Simulation summary

HfO2 (amorphous, 6.7 surface F per nm²), surface Hf atom (bonded to 5 O and F, and to O of the adsorbate; 3.9 Å below the adsorbate-free surface's top heavy atom; one of 2 alike) beside adsorbed atomic O, θ = 0.84 nm⁻² by r2SCAN ΔSCF on r2SCAN+rVV10 geometries (remark: its lab check passed, but had no case like this; one small patch, and a learned potential made the glass; the surface is metastable, as it has a lower form; its calibration, in a metal, may not carry over; a bond of the surface opens; less sure for a transition metal in a compound) -> BE(Hf 4f7/2) relative to E_vac of the surface prior to adsorption (single-line experimental calibration) 22.37 eV